DFT results

harmonic transition-state theory on RPBE//rev-vdW-DF2 predicts that the reaction CH2CHCC* → CHCHCC* + H* on Mo(321) has a log10 of the forward rate constant in s⁻¹ at 200 °C of 7.8, a log10 of the forward rate constant in s⁻¹ at 300 °C of 8.8, a log10 of the forward rate constant in s⁻¹ at 400 °C of 9.4 and a log10 of the reverse reaction rate per site in s⁻¹ at unit coverages and 300 °C of 4.4. RPBE//r2SCAN+rVV10 gives the reaction H* + H* → H2(g) (recombinative desorption; both atoms leave one Si atom) with both atoms from the first of two neighbouring top atoms that aren't dimerised (SiH-H and SiH-H) on H/Si(001)-(2×1) with ε∥ = +1.5% (2.44 nm² surface cell) (remark: r2SCAN+rVV10 missed its lab check on barriers) a forward reaction barrier, Ea,fwd of 1.85 eV and a ΔE‡_rev (adsorbed products) of 0.07 eV. rev-vdW-DF2 gives CuCl(ads) on θ-CuAl₂(001) (Al-term., 5.5 Cl/nm² preadsorbed) (surface cell area 1.46 nm²) (remark: the layer rearranges into a higher form than its reference, and a lower one may exist) a change in work function due to adsorption of 0.17 eV and a highest-frequency harmonic mode of the adsorbate of 296 cm^-1. r2SCAN + defect scattering theory predicts that a vacant Ni site in NiSi (Pnma, no. 62) (remark: not checked against measurements) has a Δρ0,avg/c in the dilute limit of 11.2 μΩ cm per at.%, a specific residual resistivity along the a axis (dilute limit) of 10.9 μΩ cm per at.%, a dρ_0,b/dc (c → 0) of 8.02 μΩ cm per at.% and a residual resistivity increase per at.% of defects along [001], dilute limit of 14.8 μΩ cm per at.%. r2SCAN meta-GGA predicts that a freestanding 1.1-nm-thick (111)-oriented thin film of Rh (Fm3̄m, no. 225) (slab of 5 atomic layers, ordered F adlayer (8 atoms/nm²) on the top surface, 300 K, transport along [101̄]) (remark: not checked against measurements) has a ballistic electrical conductance per unit transverse length of 21.2 G₀/nm, a ballistic Landauer conductance per cross-sectional area G/A of 1.49 ×10¹⁵ S/m², a specific ballistic conductance (G/A) divided by its bulk value of 0.646 and a (σ/τ)/(σ/τ)_bulk at equal constant τ of 0.461. TASK gives a Si dangling bond back-bonded to two Si atoms and one O atom near the interface of the HfO₂/nitrided SiO₂/Si(001) stack (0.4 Å deep in Si, interface 1, top SiO₂/Si(001) interface) (remark: one site in one model; the same calculation in HSE06 failed its lab check) an effective Hubbard correlation energy U of the defect at charge 0 of 1.05 eV. rev-vdW-DF2 gives the NH₃ overlayer on tetragonal MoSi₂(110) (mixed Mo/Si termination) (surface cell area 1.25 nm²) (remark: not checked against measurements; a forced packing, past saturation; the program warned about an electronic state) an average adsorption energy per adsorbate at a coverage of 6.4 nm⁻² (negative if bound) of -0.73 eV and an average adsorption energy per adsorbate at a coverage of 7.2 nm⁻² (negative if bound) of -0.61 eV. transition-state theory with Eckart tunneling on ωB97M-V//ωB97X-D3(BJ) predicts that NiCl₂ + HCOOH → Ni(HCOO)Cl + HCl (gas-phase protonolysis) (remark: this method missed its lab check on rates; overstated, as the saddle lies below the reactants) has a log10 k at 100 °C (high-pressure limit, k in cm³ molecule⁻¹ s⁻¹) of -10.8, a log10 k at 200 °C (high-pressure limit, k in cm³ molecule⁻¹ s⁻¹) of -11.3, a log10 k at 300 °C (high-pressure limit, k in cm³ molecule⁻¹ s⁻¹) of -11.6 and a log10 k at 400 °C (high-pressure limit, k in cm³ molecule⁻¹ s⁻¹) of -11.8. r2SCAN on HSE06 geometries predicts that a vacant C site complexed with a Si-on-C antisite defect in 4H-SiC (P6₃mc, no. 186) (4H polytype, charge +1, spin 1/2, on the quasi-cubic site of C and the quasi-cubic site of C, about C1 symmetry, nucleus: Si with 2 C at 1.89 Å and 2 Si at 2.20 to 2.56 Å, 3.2 Å from the atom with the most spin) has an integrated spin magnetization in the atom's Voronoi volume of 0.108 electrons. LAK on r2SCAN geometries predicts that an O atom (bonded to 1 Ga and 3 Zn at 1.86 to 2.27 Å) in a-InGaZnO (In:Ga:Zn = 1:3:6) (quenched, defect-free, sample ID 2) (remark: such values missed their lab check; a learned potential made the glass) has a nuclear quadrupole coupling constant C_Q of ¹⁷O of 2.27 MHz. DFT (PBEsol) gives Ti migration by the vacancy mechanism in Ag (Fm-3m) (path: the lowest for long-range travel, on Ag's site, paired with a vacancy of Ag) an E_mig of 0.83 eV. optB88-vdW//r2SCAN+rVV10 predicts that ethanol adsorbed on a-SiO₂ slab with 4.1 surface OH per nm² (1.45 nm² supercell) (remark: not checked against measurements; one patch of a glass that a learned potential made; the slab has a lower form) has an adsorption energy for molecular (undissociated) adsorption, negative if favourable of -1.11 eV. r2SCAN+rVV10 gives La dopant on the Hf site at the 180° (100) domain wall in orthorhombic Pca2_1 Hf₀.₅Zr₀.₅O₂ (with the tetragonal pattern reversed and the polar layers in register, cations ordered in planes that alternate along c, charge -1, defect at (0, 0, 0) of the non-polar parent's cell, one defect per 51 Å² of wall, wall moving with oxygen crossing the cation plane) (remark: not checked against measurements; the wall slides freely from some places; uncorrected for its images' field, which can attract the wall) an overall DW propagation barrier across the defect site (easier direction) of 0.493 eV and a largest overall uphill energy for the domain wall to get past the defect, harder of the two directions of 0.561 eV. ωB97M-V//PBE0-D3(BJ) predicts that gaseous Mo(C6H6)2 has a multiplicity (2S + 1) of the ground state of 1. HISS gives tin substituting for gallium together with added hydrogen near the amorphous Al₂O₃/amorphous InGaZnO₄ interface (at a depth of 0.6 Å in amorphous InGaZnO₄ from interface 1) (remark: one site in one model; one charge is only metastable; the glass itself may hold the carrier; includes a wider rearrangement of the stack; the same calculation in HSE06 missed its lab check) a trap energy ET − EV for the +2/+1 transition, with respect to the a-InGaZnO₄ valence band of 4.50 eV. LAK on r2SCAN geometries predicts that an O atom (bonded to 4 In; 3.59 Å from the defect) at an O vacancy (charge +2; the missing O was bonded to 3 In; nearest metals In at 1.9 Å, In at 2.1 Å, In at 2.6 Å, Zn at 2.9 Å and Zn at 3.3 Å) in amorphous In-Zn mixed oxide with a molar In-to-Zn ratio of 1:1 (remark: such values missed their lab check; a learned potential made the glass) has a nuclear quadrupole coupling constant C_Q of ¹⁷O of -2.40 MHz.